Computed values

Sc₃Nb₂WC₆ (scandium niobium tungsten carbide) in C2/m | r²SCAN | states at Fermi level with spin-orbit coupling: 0.20 per eV per atom | cohesive energy with spin-orbit coupling: 7.17 eV/atom